Computed values

Q: What does r²SCAN+rVV10 give for the reaction O-H* + VO(OiPr)3 → O-V(OH)(OiPr)3* (addition across a double bond) on low-cristobalite SiO₂(101) with 4.9 single silanol groups per square nanometre (1.63 nm² surface cell) (remark: not checked against measurements)?
A: The adsorption energy prior to reaction, negative for binding is -1.32 eV, the overall reaction energy, from the separated reactants to the product is -0.71 eV and the energy of reaction from isolated reactants to product, at the best site identified is -1.06 eV.

Q: What does RPBE//r²SCAN+rVV10 give for the etch step CHF3(g) → CHF2 (on 3 W) + F (on 3 W) (CHF3 breaking its C-F bond) on WC(0001) with W termination, clean (0.88 nm² surface cell) (remark: not checked against measurements)?
A: The pre-reaction adsorption energy, negative for a bound state is 0.23 eV and the reaction energy ΔE_r from the isolated reactants to the product is -0.60 eV.

Q: What does r²SCAN+rVV10 give for the reaction O-H* + Sn(NMe2)4 → O-Sn(NMe2)3* + HNMe2 (first ligand exchange) on Si(100) (2×1) dimer surface, one OH and one H per dimer, OH on the same-side atom of successive dimers (1.18 nm² surface cell) (remark: not checked against measurements)?
A: The adsorption energy prior to reaction, negative for binding is -1.25 eV, the net reaction energy including product desorption, from separated reactants to separated products is -1.31 eV, the reaction energy excluding product desorption (separated reactants to adsorbed products) is -1.90 eV and the product desorption energy is 0.59 eV.

Q: What does HSE06-D3(BJ)//r²SCAN+rVV10 give for the reaction GeH3SiH3(g) + H* → SiH3* + GeH4(g) (exchange with a surface group; the two bonds swap partners) at a surface Ge atom on Ge(110)-H surface (1.36 nm² surface cell) (remark: not checked against measurements)?
A: The adsorption energy prior to reaction, negative for binding is -0.36 eV, the net reaction energy including product desorption, from separated reactants to separated products is -0.31 eV, the reaction energy excluding product desorption (separated reactants to adsorbed products) is -0.55 eV and the product desorption energy is 0.24 eV.

Task: estimate the HSE06-D3(BJ)//r²SCAN+rVV10 result for the reaction H2(g) + C2H5* → H* + C2H6(g) (exchange with a surface group; the molecule's H atom bonds to the surface group's C atom, and the rest of the molecule stays on the surface) at a surface In atom on otherwise hydrogen-covered InN(0001) surface (H coverage of 3/4 monolayer, adjacent In-H group, surface supercell of 1.30 nm²) (remark: not checked against measurements).
Answer: adsorption energy prior to reaction, negative for binding -0.20 eV, net reaction energy including product desorption, from separated reactants to separated products -0.16 eV, reaction energy excluding product desorption (separated reactants to adsorbed products) -0.65 eV and product desorption energy 0.49 eV

Q: What does RPBE//r²SCAN+rVV10 give for the reaction O-H* + TiI4 → O-TiI3* + HI (first ligand exchange) on (0001) surface of α-Al₂O₃, hydroxylated with 15.3 bridging OH per nm² (1.37 nm² supercell) (remark: not checked against measurements)?
A: The adsorption energy prior to reaction (negative values indicate binding) is 0.51 eV, the reaction energy after byproduct desorption, relative to the separated reactants is 0.47 eV, the ΔE from infinitely separated reactants to infinitely separated products for the best of the sites tested is -0.05 eV, the energy change on going from infinitely separated reactants to surface-bound products, before any desorb is 0.45 eV and the gaseous product desorption energy is 0.02 eV.

Q: What does HSE06-D3(BJ)//r²SCAN+rVV10 give for the reaction Si2H6(g) → SiH3* + SiH3* (dissociative adsorption; SiH3 goes to the In atom and SiH3 to the P atom) at two bonded surface atoms (bare In and bare P) on bare InP(111)A(2×2) slab (1.80 nm² surface cell) (remark: not checked against measurements)?
A: The adsorption energy prior to reaction, negative for binding is -0.57 eV and the overall reaction energy, from the separated reactants to the product is -0.75 eV.

Task: estimate the rev-vdW-DF2//r²SCAN+rVV10 result for the reaction B(C2H5)3(g) → B(C2H5)2* + C2H5* (dissociative adsorption; B(C2H5)2 goes to the N rest atom and C2H5 to the Al adatom) at an adatom and the nearest rest atom (bare Al and bare N) on clean (2×2)-reconstructed AlN(0001̄) with aluminum adatoms (1.00 nm² surface cell) (remark: not checked against measurements).
Answer: adsorption energy prior to reaction, negative for binding -1.35 eV and overall reaction energy, from the separated reactants to the product -2.78 eV